Computed values

Formula; Symmetry; Functional; Result
MgZrRhZn; F-43m; N12-SX; calculated band gap 0.00 eV
BaMg₂Se₃; Immm; GGA-PBEsol; highest zone-centre vibration of the computed cell 285.2 cm⁻¹